Simulation summary

## RuCoAl2 (space group Fm-3m), Sn substituting for Al, 1 in 16
GGA-PBE results
remark: doubtful
density of states within about 0.4 eV of the Fermi energy: 0.435 states/eV per atom

## Zr₄CN₃ (space group Pmmm)
GGA-PBE results
a-axis length: 3.274 Å
cell length b: 4.614 Å
lattice parameter c: 6.549 Å

## (100) CsCNS surface (space group Pnma), 11.9 Å film
rev-vdW-DF2 results
EA: 1.6 eV

## Sn2SiGeO8 (space group Immm)
SevenNet-l3i5 (machine-learned potential) results
volume per atom: 11 Å³ per atom

## ordered InSe₀.₇₅S₀.₂₅ (space group C2/m)
MACE-MPA-0+D3(BJ) (machine-learned potential) results
volume per atom: 30 Å³ per atom

## VNbO₅ (space group C2/m)
mBJ results
remark: doubtful
hole effective mass m_h* harmonically averaged over directions: 2.958 m₀

## K2S (space group Fm-3m), (111) surface, 17.0 Å film
HSE06@PBE results
calculated electronic band gap: 3.0 eV

## InGaAlP₃ (space group P3m1), neutral Al antisite on the Ga site (site 1 of 2), 36-atom cell, from the pure elements
PET-OMat-S (machine-learned potential) results
formation enthalpy: -0.4 eV